Calculated properties

Q: What does LAK give for HfTa₂C₃ [Immm]?
A: The electronic DOS in a window of about ±0.4 eV centered on the Fermi energy is 0.253 states/eV per atom.

Task: estimate the DFT-LDA result for YB₆ [Pm3̄m].
Answer: electronic DOS in a window of about ±0.4 eV centered on the Fermi energy 0.124 states/eV per atom